Computed values

Crystal, Symmetry, System, Functional, Remark, Result
GaN (gallium nitride), -, "interstitial H paired with interstitial N, total spin moment of 1 μB in the +1 charge state and 0 μB in the 0 charge state", DD-r2SCAN, such values missed their lab check, vertical emission energy if radiative (electron capture at charge +1) 0.86 eV; vertical photoionization energy (electron release from charge 0) 2.68 eV; vertical emission energy if radiative (hole capture at charge 0) 1.01 eV; vertical photoionization energy (hole release from charge +1) 2.83 eV
baddeleyite-type hafnium oxide, -, "substitutional In on the Hf site paired with substitutional Nb on the Hf site, net magnetization 1 μB (q = -1), 2 μB (q = -2), metastable geometry for q = -1", DD-r2SCAN, the pair isn't bound at some charges; the host also self-traps holes; such values missed their lab check, vertical emission energy if radiative (hole capture at charge -2) 4.16 eV; vertical photoionization energy (hole release from charge -1) 6.05 eV
diamond (carbon), -, "interstitial C, total spin moment of 0 μB in the 0 charge state and 1 μB in the -1 charge state", DD-r2SCAN, the spin is unsure; may be a broken-symmetry spin state; such values missed their lab check, vertical emission energy if radiative (electron capture at charge 0) 1.05 eV; vertical photoionization energy (electron release from charge -1) 1.17 eV; vertical emission energy if radiative (hole capture at charge -1) 4.41 eV; vertical photoionization energy (hole release from charge 0) 4.54 eV
GaAs (gallium arsenide), -, "substitutional Pd on the Ga site, total spin moment of 3 μB in the 0 charge state and 2 μB in the -1 charge state", HSE06, the spin is unsure; such energies were too low in their lab check, vertical emission energy if radiative (electron capture at charge 0) 0.66 eV; vertical photoionization energy (electron release from charge -1) 0.97 eV; vertical emission energy if radiative (hole capture at charge -1) 0.38 eV; vertical photoionization energy (hole release from charge 0) 0.70 eV
beta-Si3N4, P63/m, "P on Si's site next to interstitial O, net spin 0 μB at charge +1 and 1 μB at charge 0, in a metastable form at charge 0", r2SCAN, the pair isn't bound at some charges; such energies were too low in their lab check, vertical emission energy if radiative (electron capture at charge +1) 0.34 eV; vertical photoionization energy (electron release from charge 0) 3.46 eV; vertical emission energy if radiative (hole capture at charge 0) 1.53 eV; vertical photoionization energy (hole release from charge +1) 4.65 eV
bixbyite indium oxide, #206, "substitutional Y on the In site, on In bonded to 6 O at 2.19 Å on average, magnetization 1 μB per cell at charge +1 and 0 μB per cell at charge 0", HSE06, such energies were too low in their lab check, vertical emission energy if radiative (electron capture at charge +1) 1.11 eV
4H-SiC, P63mc, "C on Si's site next to interstitial F, on the hexagonal site of Si, net spin 0 μB at charge +1 and 1 μB at charge 0", HISS, one charge is never the lowest (negative U); such values missed their lab check, vertical emission energy if radiative (electron capture at charge +1) 0.77 eV; vertical photoionization energy (electron release from charge 0) 2.24 eV; vertical emission energy if radiative (hole capture at charge 0) 1.44 eV; vertical photoionization energy (hole release from charge +1) 2.92 eV
AlN (aluminum nitride), -, "substitutional Ga on the Al site paired with an Al vacancy, total spin moment of 2 μB in the +1 charge state and 3 μB in the 0 charge state", HISS, may be a broken-symmetry spin state; such values missed their lab check, vertical emission energy if radiative (electron capture at charge +1) 4.36 eV; vertical photoionization energy (electron release from charge 0) 5.70 eV; vertical emission energy if radiative (hole capture at charge 0) 0.91 eV; vertical photoionization energy (hole release from charge +1) 2.26 eV
zinc-blende InP, F-43m, "Ta on In's site, net spin 1 μB at charge +1 and 2 μB at charge 0", r2SCAN, such energies were too low in their lab check, vertical emission energy if radiative (electron capture at charge +1) 0.20 eV; vertical photoionization energy (electron release from charge 0) 0.42 eV; vertical emission energy if radiative (hole capture at charge 0) 0.61 eV; vertical photoionization energy (hole release from charge +1) 0.83 eV
HfZrO4 (HZO), #7, "substitutional C on the O site, 2Hf+2Zr-coordinated O site (mean 2.19 Å), net spin polarization 0 μB in the +4 charge state and 1 μB in the +3 charge state, +4 state taken in its metastable configuration", r2SCAN, it has rearranged away from the named sites; such energies were too low in their lab check, vertical emission energy if radiative (electron capture at charge +4) 1.47 eV; vertical photoionization energy (electron release from charge +3) 4.14 eV
beta-gallium oxide, -, "substitutional S on the O site, on O bonded to 3 Ga at 1.91 Å on average, magnetization 1 μB per cell at charge +3 and 0 μB per cell at charge +2", r2SCAN, one charge is never the lowest (negative U); one charge would lose its carrier to a band; such energies were too low in their lab check, vertical emission energy if radiative (electron capture at charge +3) 2.15 eV
baddeleyite (zirconia), -, "substitutional Pd on the Zr site, total spin moment of 1 μB in the +1 charge state and 0 μB in the 0 charge state", DD-r2SCAN, the same atoms are lower as another defect; such values missed their lab check, vertical emission energy if radiative (electron capture at charge +1) 3.87 eV; vertical photoionization energy (electron release from charge 0) 6.00 eV
cubic Y2O3, Ia-3, "Zn on Y's site, on the Y site with 6 O neighbours at a mean 2.28 Å, net spin 3 μB at charge +2 and 2 μB at charge +1, in a metastable form at charge +1", HSE06, the same atoms are lower as another defect; the spin is unsure; such energies were too low in their lab check, vertical emission energy if radiative (electron capture at charge +2) 4.08 eV
MgO (magnesium oxide), -, "substitutional Pt on the Mg site, total spin moment of 0 μB in the +2 charge state and 1 μB in the +1 charge state", DD-r2SCAN, such values missed their lab check, vertical emission energy if radiative (electron capture at charge +2) 3.07 eV; vertical photoionization energy (electron release from charge +1) 6.86 eV; vertical emission energy if radiative (hole capture at charge +1) 1.76 eV; vertical photoionization energy (hole release from charge +2) 5.55 eV
alpha-Al2O3, R-3c, "C on O's site next to a vacancy of O, net spin 1 μB at charge +3 and 0 μB at charge +2", r2SCAN, it has rearranged away from the named sites; one charge is never the lowest (negative U); such energies were too low in their lab check, vertical emission energy if radiative (electron capture at charge +3) 4.15 eV; vertical photoionization energy (hole release from charge +3) 3.00 eV
monoclinic InGaZnO4 (IGZO), #10, "substitutional Si on the Ga site paired with interstitial F, ordered cations, spin moment of 1 μB in the +1 charge state and 0 μB in the 0 charge state, with the 0 state in a metastable geometry", DD-r2SCAN, the same atoms are lower as another defect; such values missed their lab check, vertical emission energy if radiative (electron capture at charge +1) 0.72 eV; vertical photoionization energy (hole release from charge +1) 3.36 eV
GaP (gallium phosphide), -, "P-on-Ga antisite defect, total spin moment of 0 μB in the 0 charge state and 1 μB in the -1 charge state", DD-r2SCAN, such values missed their lab check, vertical emission energy if radiative (electron capture at charge 0) 0.13 eV; vertical photoionization energy (electron release from charge -1) 0.73 eV; vertical emission energy if radiative (hole capture at charge -1) 1.62 eV; vertical photoionization energy (hole release from charge 0) 2.22 eV
zinc-blende SiGe, #216, "Si vacancy paired with interstitial H, atomically ordered alloy, net magnetization 1 μB/cell (q = 0), 2 μB/cell (q = -1)", DD-r2SCAN, the spin is unsure; such values missed their lab check, vertical emission energy if radiative (electron capture at charge 0) 0.56 eV; vertical photoionization energy (electron release from charge -1) 0.81 eV; vertical emission energy if radiative (hole capture at charge -1) 0.29 eV; vertical photoionization energy (hole release from charge 0) 0.54 eV
cubic scandium oxide, #206, "Sc vacancy, on Sc bonded to 6 O at 2.12 Å on average, magnetization 1 μB per cell at charge 0 and 0 μB per cell at charge -1", r2SCAN, one charge is never the lowest (negative U); such energies were too low in their lab check, vertical emission energy if radiative (electron capture at charge 0) 1.83 eV; vertical photoionization energy (electron release from charge -1) 4.27 eV; vertical emission energy if radiative (hole capture at charge -1) 0.16 eV; vertical photoionization energy (hole release from charge 0) 2.61 eV
tetragonal SrTiO3, I4/mcm, "Co on Ti's site, net spin 2 μB at charge +1 and 1 μB at charge 0", HISS, the same atoms are lower as another defect; the spin is unsure; depends on the cell's size; may include a distortion of the host itself; such values missed their lab check, vertical emission energy if radiative (electron capture at charge +1) 2.63 eV; vertical photoionization energy (hole release from charge +1) 1.43 eV